First-principles data

K4Pb2S2TeSe in Pm / DFT-HSE06 (remark: doubtful: it includes the strain energy of another functional's geometry) / E$_{mix}$ (ref. K$_{2}$PbSSe and K$_{2}$PbSTe, both P21/m) 1.848 meV/atom